First-principles data

## Ga2Te3 in Cc, (010) surface
band alignment in G0W0 (on r2SCAN's bands) results
G₀W₀ ionisation potential (IP): 5.68 eV
G0W0 electron affinity: 4.22 eV
E<sub>CBM</sub> − E(H⁺/H₂) at pH 7 (G0W0, vacuum energy scale): -0.19 eV
G0W0 driving force for oxygen evolution at pH 7: 0.43 eV
min(HER margin, OER margin) at pH = 7 (G0W0, lowest-energy facet): -0.19 eV